Relaxed structures from a DFT study of these cases:
- Co(CO)3(NO) adsorbed on bare TiN(100)
- the reaction Co(CO)3(NO) → O* + C3CoNO3* on bare TiN(100)
- the reaction Co(CO)3(NO) → Co(CO)2(NO)* + CO* on bare TiN(100)
- the reaction Co(CO)3(NO) → Co(CO)3* + NO* on bare TiN(100)

They can include metastable forms and reference structures, such as a clean host or a free molecule. Learned potentials proposed many of the starting structures, and made any amorphous part.

A slab (C3CoN53O4Ti52), relaxed in r2SCAN+rVV10 with the first 52 atoms held:
113
Lattice="10.77 0 0 0 10.77 0 0 0 25" pbc="T T F"
N 0 0 6
Ti 2.071 0.414 6
N 4.142 0.828 6
Ti 6.214 1.243 6
N 8.285 1.657 6
Ti 10.356 2.071 6
N 1.657 2.485 6
Ti 3.728 2.9 6
N 5.799 3.314 6
Ti 7.87 3.728 6
N 9.942 4.142 6
Ti 1.243 4.557 6
N 3.314 4.971 6
Ti 5.385 5.385 6
N 7.456 5.799 6
Ti 9.527 6.214 6
N 0.828 6.628 6
Ti 2.9 7.042 6
N 4.971 7.456 6
Ti 7.042 7.87 6
N 9.113 8.285 6
Ti 0.414 8.699 6
N 2.485 9.113 6
Ti 4.557 9.527 6
N 6.628 9.942 6
Ti 8.699 10.356 6
Ti 0 0 8.112
N 2.071 0.414 8.112
Ti 4.142 0.828 8.112
N 6.214 1.243 8.112
Ti 8.285 1.657 8.112
N 10.356 2.071 8.112
Ti 1.657 2.485 8.112
N 3.728 2.9 8.112
Ti 5.799 3.314 8.112
N 7.87 3.728 8.112
Ti 9.942 4.142 8.112
N 1.243 4.557 8.112
Ti 3.314 4.971 8.112
N 5.385 5.385 8.112
Ti 7.456 5.799 8.112
N 9.527 6.214 8.112
Ti 0.828 6.628 8.112
N 2.9 7.042 8.112
Ti 4.971 7.456 8.112
N 7.042 7.87 8.112
Ti 9.113 8.285 8.112
N 0.414 8.699 8.112
Ti 2.485 9.113 8.112
N 4.557 9.527 8.112
Ti 6.628 9.942 8.112
N 8.699 10.356 8.112
Ti 2.047 0.395 10.236
N 4.136 0.823 10.245
Ti 6.217 1.242 10.235
N 8.288 1.655 10.249
Ti 10.359 2.056 10.231
N 1.653 2.48 10.25
Ti 3.721 2.893 10.227
N 5.801 3.314 10.24
Ti 7.889 3.737 10.23
Ti 1.221 4.557 10.232
N 3.305 4.97 10.244
Ti 5.378 5.384 10.221
N 7.456 5.801 10.238
Ti 9.54 6.239 10.227
Ti 2.876 7.049 10.231
N 4.975 7.457 10.245
Ti 7.078 7.878 10.229
Ti 0.392 8.702 10.229
Ti 4.552 9.525 10.219
N 6.635 9.942 10.246
Ti 8.733 10.331 10.219
N 0 0 10.268
N 9.94 4.141 10.267
N 0.827 6.629 10.264
N 9.117 8.286 10.263
N 2.487 9.113 10.25
Ti 4.155 0.828 12.238
Ti 8.277 1.675 12.239
Ti 1.65 2.472 12.246
Ti 5.798 3.315 12.234
Ti 3.308 4.967 12.236
Ti 7.443 5.802 12.227
Ti 4.959 7.454 12.234
N 0.469 8.705 12.204
Ti 6.63 9.927 12.234
Ti 9.939 4.154 12.339
N 9.496 6.199 12.253
N 2.912 7.025 12.344
Ti 2.508 9.118 12.313
N 8.662 10.38 12.268
N 2.073 0.422 12.375
N 6.214 1.242 12.386
N 10.351 2.06 12.388
N 3.727 2.895 12.381
N 7.857 3.731 12.376
N 1.252 4.555 12.362
N 5.379 5.384 12.378
Ti 0.843 6.633 12.356
N 7.031 7.862 12.38
N 4.571 9.526 12.364
Ti 10.737 10.748 12.542
Ti 9.175 8.283 12.642
N 9.769 8.998 14.262
O 10.419 10.186 14.335
O 9.973 4.67 14.536
O 2.465 8.828 14.571
C 10.282 5.799 14.759
C 1.524 8.148 14.804
Co 10.752 7.427 15.03
C 10.286 7.739 16.704
O 10.006 7.924 17.798

A slab (C3CoN53O4Ti52), relaxed in r2SCAN+rVV10 with the first 52 atoms held:
113
Lattice="10.77 0 0 0 10.77 0 0 0 25" pbc="T T F"
N 0 0 6
Ti 2.071 0.414 6
N 4.142 0.828 6
Ti 6.214 1.243 6
N 8.285 1.657 6
Ti 10.356 2.071 6
N 1.657 2.485 6
Ti 3.728 2.9 6
N 5.799 3.314 6
Ti 7.87 3.728 6
N 9.942 4.142 6
Ti 1.243 4.557 6
N 3.314 4.971 6
Ti 5.385 5.385 6
N 7.456 5.799 6
Ti 9.527 6.214 6
N 0.828 6.628 6
Ti 2.9 7.042 6
N 4.971 7.456 6
Ti 7.042 7.87 6
N 9.113 8.285 6
Ti 0.414 8.699 6
N 2.485 9.113 6
Ti 4.557 9.527 6
N 6.628 9.942 6
Ti 8.699 10.356 6
Ti 0 0 8.112
N 2.071 0.414 8.112
Ti 4.142 0.828 8.112
N 6.214 1.243 8.112
Ti 8.285 1.657 8.112
N 10.356 2.071 8.112
Ti 1.657 2.485 8.112
N 3.728 2.9 8.112
Ti 5.799 3.314 8.112
N 7.87 3.728 8.112
Ti 9.942 4.142 8.112
N 1.243 4.557 8.112
Ti 3.314 4.971 8.112
N 5.385 5.385 8.112
Ti 7.456 5.799 8.112
N 9.527 6.214 8.112
Ti 0.828 6.628 8.112
N 2.9 7.042 8.112
Ti 4.971 7.456 8.112
N 7.042 7.87 8.112
Ti 9.113 8.285 8.112
N 0.414 8.699 8.112
Ti 2.485 9.113 8.112
N 4.557 9.527 8.112
Ti 6.628 9.942 8.112
N 8.699 10.356 8.112
Ti 2.031 0.421 10.239
N 4.137 0.825 10.247
Ti 6.228 1.244 10.23
Ti 10.36 2.038 10.247
N 1.654 2.481 10.249
Ti 3.715 2.893 10.231
N 5.798 3.314 10.239
Ti 7.877 3.725 10.22
N 9.943 4.14 10.248
Ti 1.244 4.528 10.228
N 3.313 4.966 10.239
Ti 5.385 5.387 10.225
N 7.458 5.802 10.242
Ti 9.525 6.237 10.224
N 0.828 6.626 10.24
Ti 2.898 7.034 10.223
N 4.976 7.459 10.239
Ti 7.064 7.881 10.228
Ti 0.394 8.732 10.217
N 2.484 9.115 10.243
Ti 4.556 9.528 10.217
N 6.636 9.946 10.246
Ti 8.735 10.365 10.244
N 10.768 0.001 10.284
N 8.288 1.66 10.252
N 9.115 8.292 10.262
Ti 4.154 0.826 12.236
Ti 5.793 3.317 12.232
Ti 9.943 4.157 12.235
Ti 3.311 4.969 12.236
Ti 7.455 5.801 12.237
Ti 0.836 6.618 12.228
Ti 4.971 7.455 12.233
Ti 2.501 9.111 12.228
Ti 6.628 9.94 12.239
Ti 8.262 1.69 12.303
N 10.34 2.097 12.33
Ti 1.659 2.481 12.321
N 0.461 8.657 12.258
N 8.656 10.379 12.297
N 2.089 0.393 12.351
N 6.198 1.245 12.364
N 3.738 2.899 12.363
N 7.864 3.748 12.355
N 1.243 4.56 12.368
N 5.383 5.387 12.38
N 9.531 6.207 12.385
N 2.904 7.037 12.383
N 7.034 7.868 12.382
Ti 9.117 8.253 12.411
N 4.558 9.525 12.379
Ti 10.742 10.711 12.658
N 10.214 9.781 14.285
O 9.508 8.707 14.351
O 1.669 2.399 14.547
O 8.137 1.82 14.62
C 0.963 1.526 14.938
C 9.057 1.286 15.128
Co 10.509 0.414 15.392
C 10.635 10.51 17.044
O 10.69 10.122 18.118

A slab (C3CoN53O4Ti52), relaxed in r2SCAN+rVV10 with the first 52 atoms held:
113
Lattice="10.77 0 0 0 10.77 0 0 0 25" pbc="T T F"
N 0 0 6
Ti 2.071 0.414 6
N 4.142 0.828 6
Ti 6.214 1.243 6
N 8.285 1.657 6
Ti 10.356 2.071 6
N 1.657 2.485 6
Ti 3.728 2.9 6
N 5.799 3.314 6
Ti 7.87 3.728 6
N 9.942 4.142 6
Ti 1.243 4.557 6
N 3.314 4.971 6
Ti 5.385 5.385 6
N 7.456 5.799 6
Ti 9.527 6.214 6
N 0.828 6.628 6
Ti 2.9 7.042 6
N 4.971 7.456 6
Ti 7.042 7.87 6
N 9.113 8.285 6
Ti 0.414 8.699 6
N 2.485 9.113 6
Ti 4.557 9.527 6
N 6.628 9.942 6
Ti 8.699 10.356 6
Ti 0 0 8.112
N 2.071 0.414 8.112
Ti 4.142 0.828 8.112
N 6.214 1.243 8.112
Ti 8.285 1.657 8.112
N 10.356 2.071 8.112
Ti 1.657 2.485 8.112
N 3.728 2.9 8.112
Ti 5.799 3.314 8.112
N 7.87 3.728 8.112
Ti 9.942 4.142 8.112
N 1.243 4.557 8.112
Ti 3.314 4.971 8.112
N 5.385 5.385 8.112
Ti 7.456 5.799 8.112
N 9.527 6.214 8.112
Ti 0.828 6.628 8.112
N 2.9 7.042 8.112
Ti 4.971 7.456 8.112
N 7.042 7.87 8.112
Ti 9.113 8.285 8.112
N 0.414 8.699 8.112
Ti 2.485 9.113 8.112
N 4.557 9.527 8.112
Ti 6.628 9.942 8.112
N 8.699 10.356 8.112
Ti 2.073 0.409 10.231
N 4.145 0.833 10.245
Ti 6.214 1.271 10.238
N 8.284 1.658 10.249
Ti 10.35 2.066 10.221
N 1.661 2.482 10.24
Ti 3.745 2.904 10.234
Ti 7.871 3.76 10.238
Ti 1.229 4.55 10.226
N 3.316 4.973 10.241
Ti 5.414 5.382 10.231
Ti 9.507 6.229 10.232
N 0.824 6.624 10.243
Ti 2.891 7.045 10.217
N 4.973 7.459 10.243
Ti 7.08 7.853 10.22
Ti 0.372 8.688 10.237
N 2.476 9.111 10.248
Ti 4.563 9.536 10.229
N 6.627 9.946 10.248
Ti 8.701 10.318 10.224
N 10.768 10.765 10.243
N 5.805 3.322 10.259
N 9.942 4.139 10.25
N 7.459 5.8 10.275
N 9.111 8.28 10.274
Ti 4.15 0.836 12.245
Ti 8.276 1.664 12.235
Ti 1.665 2.479 12.234
Ti 3.304 4.969 12.23
Ti 0.826 6.629 12.235
Ti 4.948 7.455 12.228
Ti 2.501 9.119 12.241
Ti 6.634 9.942 12.248
Ti 10.758 10.764 12.234
Ti 5.801 3.344 12.336
N 7.89 3.719 12.317
Ti 9.969 4.105 12.304
N 5.366 5.414 12.31
N 9.574 6.167 12.255
N 6.983 7.88 12.25
N 8.695 10.394 12.32
N 2.071 0.407 12.386
N 6.222 1.244 12.388
N 10.361 2.05 12.358
N 3.725 2.906 12.38
N 1.258 4.553 12.362
N 2.893 7.047 12.383
N 0.399 8.69 12.391
N 4.552 9.531 12.387
Ti 7.494 5.86 12.468
Ti 9.066 8.243 12.711
N 8.571 7.353 14.318
O 5.973 3.786 14.55
O 8.314 8.648 14.472
O 10.047 3.996 14.613
C 6.681 4.731 14.724
C 9.241 4.763 15.005
Co 7.905 5.827 15.184
C 7.41 6.485 16.764
O 7.088 6.85 17.799

A slab (C3CoN53O4Ti52), relaxed in r2SCAN+rVV10 with the first 52 atoms held:
113
Lattice="10.77 0 0 0 10.77 0 0 0 25" pbc="T T F"
N 0 0 6
Ti 2.071 0.414 6
N 4.142 0.828 6
Ti 6.214 1.243 6
N 8.285 1.657 6
Ti 10.356 2.071 6
N 1.657 2.485 6
Ti 3.728 2.9 6
N 5.799 3.314 6
Ti 7.87 3.728 6
N 9.942 4.142 6
Ti 1.243 4.557 6
N 3.314 4.971 6
Ti 5.385 5.385 6
N 7.456 5.799 6
Ti 9.527 6.214 6
N 0.828 6.628 6
Ti 2.9 7.042 6
N 4.971 7.456 6
Ti 7.042 7.87 6
N 9.113 8.285 6
Ti 0.414 8.699 6
N 2.485 9.113 6
Ti 4.557 9.527 6
N 6.628 9.942 6
Ti 8.699 10.356 6
Ti 0 0 8.112
N 2.071 0.414 8.112
Ti 4.142 0.828 8.112
N 6.214 1.243 8.112
Ti 8.285 1.657 8.112
N 10.356 2.071 8.112
Ti 1.657 2.485 8.112
N 3.728 2.9 8.112
Ti 5.799 3.314 8.112
N 7.87 3.728 8.112
Ti 9.942 4.142 8.112
N 1.243 4.557 8.112
Ti 3.314 4.971 8.112
N 5.385 5.385 8.112
Ti 7.456 5.799 8.112
N 9.527 6.214 8.112
Ti 0.828 6.628 8.112
N 2.9 7.042 8.112
Ti 4.971 7.456 8.112
N 7.042 7.87 8.112
Ti 9.113 8.285 8.112
N 0.414 8.699 8.112
Ti 2.485 9.113 8.112
N 4.557 9.527 8.112
Ti 6.628 9.942 8.112
N 8.699 10.356 8.112
Ti 2.073 0.392 10.23
N 4.141 0.826 10.24
Ti 6.214 1.245 10.227
N 8.287 1.656 10.242
Ti 10.354 2.084 10.228
N 1.655 2.484 10.241
Ti 3.724 2.897 10.222
N 5.802 3.316 10.24
Ti 7.887 3.737 10.231
N 9.942 4.148 10.25
Ti 1.224 4.576 10.232
N 3.308 4.973 10.245
Ti 5.383 5.386 10.223
N 7.46 5.803 10.244
Ti 2.873 7.052 10.232
N 4.97 7.456 10.241
Ti 7.064 7.874 10.225
Ti 0.405 8.675 10.249
N 2.481 9.109 10.249
Ti 4.547 9.523 10.229
N 6.627 9.942 10.241
Ti 8.707 10.34 10.226
N 0.001 10.767 10.245
Ti 9.543 6.23 10.251
N 0.825 6.629 10.27
N 9.116 8.284 10.254
Ti 0.006 0.004 12.236
Ti 4.139 0.829 12.237
Ti 8.285 1.66 12.236
Ti 1.658 2.483 12.232
Ti 5.799 3.315 12.235
Ti 3.316 4.968 12.239
Ti 7.455 5.796 12.237
Ti 4.971 7.454 12.231
Ti 6.618 9.947 12.235
Ti 9.946 4.126 12.321
N 1.263 4.545 12.331
N 9.51 6.207 12.329
N 2.916 7.026 12.33
N 0.413 8.717 12.328
Ti 2.501 9.113 12.32
N 2.072 0.422 12.376
N 6.212 1.246 12.382
N 10.359 2.062 12.369
N 3.73 2.898 12.383
N 7.86 3.727 12.378
N 5.384 5.384 12.382
Ti 0.826 6.627 12.382
N 7.02 7.87 12.36
Ti 9.088 8.304 12.405
N 4.567 9.53 12.37
N 8.691 10.378 12.361
O 9.181 8.24 14.397
O 10.187 4.285 14.52
O 2.448 8.83 14.519
C 10.731 5.305 14.798
C 1.715 7.935 14.797
Co 0.513 6.838 15.347
N 9.767 7.849 15.403
C 0.892 6.589 17.066
O 1.204 6.384 18.149

A slab (C3CoN53O4Ti52), relaxed in r2SCAN+rVV10 with the first 52 atoms held:
113
Lattice="10.77 0 0 0 10.77 0 0 0 25" pbc="T T F"
N 0 0 6
Ti 2.071 0.414 6
N 4.142 0.828 6
Ti 6.214 1.243 6
N 8.285 1.657 6
Ti 10.356 2.071 6
N 1.657 2.485 6
Ti 3.728 2.9 6
N 5.799 3.314 6
Ti 7.87 3.728 6
N 9.942 4.142 6
Ti 1.243 4.557 6
N 3.314 4.971 6
Ti 5.385 5.385 6
N 7.456 5.799 6
Ti 9.527 6.214 6
N 0.828 6.628 6
Ti 2.9 7.042 6
N 4.971 7.456 6
Ti 7.042 7.87 6
N 9.113 8.285 6
Ti 0.414 8.699 6
N 2.485 9.113 6
Ti 4.557 9.527 6
N 6.628 9.942 6
Ti 8.699 10.356 6
Ti 0 0 8.112
N 2.071 0.414 8.112
Ti 4.142 0.828 8.112
N 6.214 1.243 8.112
Ti 8.285 1.657 8.112
N 10.356 2.071 8.112
Ti 1.657 2.485 8.112
N 3.728 2.9 8.112
Ti 5.799 3.314 8.112
N 7.87 3.728 8.112
Ti 9.942 4.142 8.112
N 1.243 4.557 8.112
Ti 3.314 4.971 8.112
N 5.385 5.385 8.112
Ti 7.456 5.799 8.112
N 9.527 6.214 8.112
Ti 0.828 6.628 8.112
N 2.9 7.042 8.112
Ti 4.971 7.456 8.112
N 7.042 7.87 8.112
Ti 9.113 8.285 8.112
N 0.414 8.699 8.112
Ti 2.485 9.113 8.112
N 4.557 9.527 8.112
Ti 6.628 9.942 8.112
N 8.699 10.356 8.112
N 0.001 0.001 10.24
Ti 2.073 0.415 10.228
N 4.144 0.824 10.241
Ti 6.211 1.241 10.223
N 8.283 1.657 10.239
Ti 10.353 2.082 10.229
N 1.655 2.487 10.241
Ti 3.725 2.905 10.224
N 5.799 3.321 10.247
Ti 7.877 3.748 10.225
N 9.938 4.145 10.25
Ti 1.224 4.555 10.234
N 3.313 4.973 10.242
Ti 5.396 5.416 10.233
Ti 9.508 6.214 10.24
N 0.828 6.627 10.245
Ti 2.919 7.043 10.222
Ti 7.035 7.857 10.241
N 9.111 8.282 10.246
Ti 0.408 8.693 10.228
N 2.485 9.112 10.242
Ti 4.564 9.502 10.232
N 6.629 9.939 10.242
Ti 8.702 10.342 10.226
N 7.455 5.802 10.264
N 4.974 7.455 10.267
Ti 0 0.004 12.235
Ti 4.143 0.832 12.236
Ti 8.281 1.654 12.229
Ti 1.656 2.488 12.239
Ti 5.797 3.313 12.239
Ti 3.31 4.966 12.234
Ti 0.822 6.623 12.235
Ti 2.48 9.113 12.237
Ti 6.632 9.946 12.235
N 7.855 3.711 12.32
Ti 9.938 4.132 12.315
N 5.382 5.359 12.329
Ti 7.463 5.798 12.345
N 9.54 6.22 12.337
N 7.056 7.892 12.315
Ti 9.127 8.303 12.302
N 2.072 0.416 12.384
N 6.211 1.244 12.383
N 10.356 2.062 12.373
N 3.725 2.899 12.383
N 1.246 4.558 12.384
N 2.881 7.038 12.352
N 0.426 8.705 12.373
N 4.553 9.54 12.383
N 8.698 10.37 12.365
Ti 4.961 7.46 12.451
O 5.17 7.161 14.35
O 9.568 4.187 14.553
O 9.02 8.28 14.577
C 8.638 4.855 14.853
C 8.34 7.387 14.938
N 5.697 6.48 15.252
Co 7.448 5.998 15.359
C 7.381 5.551 17.111
O 7.524 5.297 18.216

A slab (C3CoN53O4Ti52), relaxed in r2SCAN+rVV10 with the first 52 atoms held:
113
Lattice="10.77 0 0 0 10.77 0 0 0 25" pbc="T T F"
N 0 0 6
Ti 2.071 0.414 6
N 4.142 0.828 6
Ti 6.214 1.243 6
N 8.285 1.657 6
Ti 10.356 2.071 6
N 1.657 2.485 6
Ti 3.728 2.9 6
N 5.799 3.314 6
Ti 7.87 3.728 6
N 9.942 4.142 6
Ti 1.243 4.557 6
N 3.314 4.971 6
Ti 5.385 5.385 6
N 7.456 5.799 6
Ti 9.527 6.214 6
N 0.828 6.628 6
Ti 2.9 7.042 6
N 4.971 7.456 6
Ti 7.042 7.87 6
N 9.113 8.285 6
Ti 0.414 8.699 6
N 2.485 9.113 6
Ti 4.557 9.527 6
N 6.628 9.942 6
Ti 8.699 10.356 6
Ti 0 0 8.112
N 2.071 0.414 8.112
Ti 4.142 0.828 8.112
N 6.214 1.243 8.112
Ti 8.285 1.657 8.112
N 10.356 2.071 8.112
Ti 1.657 2.485 8.112
N 3.728 2.9 8.112
Ti 5.799 3.314 8.112
N 7.87 3.728 8.112
Ti 9.942 4.142 8.112
N 1.243 4.557 8.112
Ti 3.314 4.971 8.112
N 5.385 5.385 8.112
Ti 7.456 5.799 8.112
N 9.527 6.214 8.112
Ti 0.828 6.628 8.112
N 2.9 7.042 8.112
Ti 4.971 7.456 8.112
N 7.042 7.87 8.112
Ti 9.113 8.285 8.112
N 0.414 8.699 8.112
Ti 2.485 9.113 8.112
N 4.557 9.527 8.112
Ti 6.628 9.942 8.112
N 8.699 10.356 8.112
Ti 2.074 0.393 10.235
N 4.143 0.828 10.24
Ti 6.219 1.248 10.229
N 8.289 1.651 10.25
Ti 10.352 2.077 10.229
N 1.655 2.484 10.243
Ti 3.724 2.898 10.223
N 5.802 3.316 10.241
Ti 7.889 3.738 10.24
Ti 1.219 4.575 10.235
N 3.305 4.973 10.244
Ti 5.38 5.385 10.223
N 7.458 5.801 10.247
Ti 9.541 6.244 10.242
Ti 2.866 7.052 10.227
N 4.97 7.455 10.241
Ti 7.078 7.876 10.217
Ti 0.395 8.677 10.237
Ti 4.554 9.524 10.221
N 6.629 9.943 10.239
Ti 8.711 10.321 10.233
N 0.002 10.768 10.248
N 9.939 4.148 10.26
N 0.826 6.628 10.267
N 9.115 8.285 10.268
N 2.483 9.112 10.252
Ti 4.143 0.834 12.237
Ti 8.281 1.673 12.243
Ti 1.661 2.475 12.235
Ti 5.797 3.318 12.237
Ti 3.305 4.968 12.236
Ti 7.454 5.807 12.244
Ti 4.962 7.447 12.224
Ti 6.62 9.937 12.228
Ti 0.004 10.759 12.243
Ti 9.956 4.122 12.331
N 1.258 4.549 12.329
N 9.509 6.198 12.28
N 2.907 7.028 12.324
N 6.986 7.869 12.294
N 0.449 8.729 12.27
Ti 2.52 9.119 12.32
N 2.075 0.42 12.382
N 6.218 1.244 12.384
N 10.357 2.062 12.376
N 3.727 2.9 12.384
N 7.863 3.728 12.386
N 5.38 5.39 12.382
Ti 0.795 6.667 12.404
N 4.572 9.528 12.362
N 8.695 10.354 12.374
Ti 9.106 8.277 12.693
N 9.836 8.011 14.443
O 8.552 7.746 14.488
O 2.566 8.822 14.546
O 10.191 4.343 14.556
C 10.684 5.39 14.829
C 1.769 7.991 14.835
Co 0.434 6.97 15.223
C 0.268 6.982 16.983
O 0.167 6.966 18.123

A slab (C3CoN53O4Ti52), relaxed in r2SCAN+rVV10 with the first 52 atoms held:
113
Lattice="10.77 0 0 0 10.77 0 0 0 25" pbc="T T F"
N 0 0 6
Ti 2.071 0.414 6
N 4.142 0.828 6
Ti 6.214 1.243 6
N 8.285 1.657 6
Ti 10.356 2.071 6
N 1.657 2.485 6
Ti 3.728 2.9 6
N 5.799 3.314 6
Ti 7.87 3.728 6
N 9.942 4.142 6
Ti 1.243 4.557 6
N 3.314 4.971 6
Ti 5.385 5.385 6
N 7.456 5.799 6
Ti 9.527 6.214 6
N 0.828 6.628 6
Ti 2.9 7.042 6
N 4.971 7.456 6
Ti 7.042 7.87 6
N 9.113 8.285 6
Ti 0.414 8.699 6
N 2.485 9.113 6
Ti 4.557 9.527 6
N 6.628 9.942 6
Ti 8.699 10.356 6
Ti 0 0 8.112
N 2.071 0.414 8.112
Ti 4.142 0.828 8.112
N 6.214 1.243 8.112
Ti 8.285 1.657 8.112
N 10.356 2.071 8.112
Ti 1.657 2.485 8.112
N 3.728 2.9 8.112
Ti 5.799 3.314 8.112
N 7.87 3.728 8.112
Ti 9.942 4.142 8.112
N 1.243 4.557 8.112
Ti 3.314 4.971 8.112
N 5.385 5.385 8.112
Ti 7.456 5.799 8.112
N 9.527 6.214 8.112
Ti 0.828 6.628 8.112
N 2.9 7.042 8.112
Ti 4.971 7.456 8.112
N 7.042 7.87 8.112
Ti 9.113 8.285 8.112
N 0.414 8.699 8.112
Ti 2.485 9.113 8.112
N 4.557 9.527 8.112
Ti 6.628 9.942 8.112
N 8.699 10.356 8.112
Ti 2.086 0.404 10.219
N 4.148 0.835 10.24
Ti 6.216 1.248 10.231
Ti 10.353 2.064 10.206
N 1.654 2.495 10.242
Ti 3.719 2.927 10.236
N 5.792 3.319 10.246
Ti 7.846 3.781 10.217
N 9.935 4.138 10.236
Ti 1.235 4.607 10.229
N 7.449 5.797 10.21
Ti 7.089 7.823 10.244
Ti 0.402 8.662 10.228
N 2.498 9.115 10.242
Ti 4.576 9.519 10.223
Ti 8.706 10.31 10.228
N 0.005 10.766 10.237
N 8.284 1.655 10.252
N 3.31 4.981 10.269
Ti 5.398 5.397 10.252
Ti 9.509 6.233 10.256
N 0.817 6.632 10.276
Ti 2.864 7.037 10.251
N 4.975 7.456 10.263
N 9.12 8.276 10.266
N 6.64 9.928 10.257
Ti 0.005 0.027 12.221
Ti 4.154 0.833 12.233
Ti 8.28 1.654 12.235
Ti 1.662 2.475 12.228
Ti 5.781 3.316 12.244
Ti 9.936 4.122 12.219
N 9.498 6.084 12.237
Ti 4.984 7.455 12.248
N 0.503 8.786 12.222
Ti 6.65 9.939 12.248
N 2.079 0.44 12.349
N 7.859 3.688 12.328
N 1.206 4.558 12.319
Ti 3.25 4.991 12.349
N 5.355 5.387 12.346
N 2.906 7.063 12.329
Ti 2.511 9.138 12.291
N 6.221 1.244 12.382
N 10.35 2.066 12.372
N 3.715 2.903 12.377
N 7.027 7.883 12.372
N 4.585 9.535 12.352
N 8.716 10.354 12.387
Ti 9.217 8.229 12.614
Ti 0.705 6.703 12.657
Ti 7.432 5.762 12.861
N 10.156 7.608 14.039
O 7.406 5.68 14.485
O 2.857 5.13 14.581
O 2.569 9.269 14.638
C 1.913 5.82 14.804
C 1.834 8.431 15.02
Co 0.796 7.077 15.145
C 10.756 6.867 16.734
O 10.274 6.752 17.761

A slab (C3CoN53O4Ti52), relaxed in r2SCAN+rVV10 with the first 52 atoms held:
113
Lattice="10.77 0 0 0 10.77 0 0 0 25" pbc="T T F"
N 0 0 6
Ti 2.071 0.414 6
N 4.142 0.828 6
Ti 6.213 1.243 6
N 8.285 1.657 6
Ti 10.356 2.071 6
N 1.657 2.485 6
Ti 3.728 2.9 6
N 5.799 3.314 6
Ti 7.87 3.728 6
N 9.941 4.142 6
Ti 1.243 4.557 6
N 3.314 4.971 6
Ti 5.385 5.385 6
N 7.456 5.799 6
Ti 9.527 6.213 6
N 0.828 6.628 6
Ti 2.9 7.042 6
N 4.971 7.456 6
Ti 7.042 7.87 6
N 9.113 8.285 6
Ti 0.414 8.699 6
N 2.485 9.113 6
Ti 4.557 9.527 6
N 6.628 9.941 6
Ti 8.699 10.356 6
Ti 0 0 8.112
N 2.071 0.414 8.112
Ti 4.142 0.828 8.112
N 6.213 1.243 8.112
Ti 8.285 1.657 8.112
N 10.356 2.071 8.112
Ti 1.657 2.485 8.112
N 3.728 2.9 8.112
Ti 5.799 3.314 8.112
N 7.87 3.728 8.112
Ti 9.941 4.142 8.112
N 1.243 4.557 8.112
Ti 3.314 4.971 8.112
N 5.385 5.385 8.112
Ti 7.456 5.799 8.112
N 9.527 6.213 8.112
Ti 0.828 6.628 8.112
N 2.9 7.042 8.112
Ti 4.971 7.456 8.112
N 7.042 7.87 8.112
Ti 9.113 8.285 8.112
N 0.414 8.699 8.112
Ti 2.485 9.113 8.112
N 4.557 9.527 8.112
Ti 6.628 9.941 8.112
N 8.699 10.356 8.112
N 0.003 0.001 10.237
Ti 2.072 0.423 10.222
N 4.143 0.832 10.247
Ti 6.212 1.261 10.223
N 8.283 1.66 10.243
Ti 10.353 2.071 10.222
N 1.663 2.49 10.245
Ti 3.751 2.936 10.241
N 5.798 3.317 10.241
Ti 7.84 3.73 10.238
N 9.942 4.143 10.247
Ti 1.269 4.561 10.225
N 3.309 4.97 10.245
Ti 9.528 6.212 10.216
N 0.835 6.628 10.246
Ti 2.928 7.02 10.233
N 4.971 7.457 10.233
Ti 7.026 7.853 10.224
N 9.112 8.282 10.241
Ti 0.422 8.7 10.225
N 2.491 9.11 10.247
Ti 4.563 9.504 10.223
N 6.629 9.941 10.244
Ti 8.704 10.354 10.223
Ti 5.365 5.383 10.306
N 7.451 5.796 10.276
Ti 0.007 -0.001 12.235
Ti 4.139 0.819 12.234
Ti 8.295 1.652 12.237
Ti 1.653 2.483 12.239
Ti 9.94 4.135 12.239
Ti 0.819 6.629 12.238
Ti 9.118 8.294 12.234
Ti 2.488 9.118 12.238
Ti 6.631 9.942 12.233
N 6.228 1.208 12.335
N 3.71 2.868 12.344
N 5.398 5.399 12.328
Ti 7.506 5.809 12.301
N 2.873 7.067 12.337
N 4.556 9.557 12.349
N 2.071 0.414 12.379
N 10.36 2.069 12.383
Ti 5.815 3.294 12.398
N 7.9 3.722 12.378
N 1.22 4.551 12.354
Ti 3.31 4.978 12.442
N 9.534 6.216 12.392
Ti 4.987 7.47 12.375
N 7.07 7.89 12.358
N 0.418 8.702 12.381
N 8.707 10.356 12.382
Co 5.194 5.448 14.196
C 5.601 3.023 14.498
N 3.456 4.941 14.477
C 4.813 7.413 14.527
O 5.425 2.545 15.528
O 2.856 4.665 15.478
O 4.548 7.96 15.521
C 6.004 5.422 15.739
O 6.548 5.419 16.749
